## Pt$_3$Ni$_3$Si$_2$ [Pmmm, no. 47]
DFT (PBE) results
lattice constant a: 3.775 Å
lattice constant b: 3.795 Å
lattice constant c: 7.218 Å
density: 13.13 g/cm³
mean distance to the nearest neighbour: 2.591 Å

## ZrSi5N8 [Pm], -1.5% biaxial strain in the (010) plane
DFT (PBE) results
lattice constant a: 7.712 Å
lattice constant b: 3.026 Å
lattice constant c: 7.763 Å
density: 3.572 g/cm³
mean distance to the nearest neighbour: 1.747 Å
shortest distance from Si to its first shell of neighbours: 1.679 Å